AlSiS in R-3m, at 300 K | r2SCAN+rVV10 | median phonon MFP for thermal transport 80 nm | median velocity of the phonons responsible for heat conduction 3.3 km/s | median phonon lifetime (heat-carrying modes) 23 ps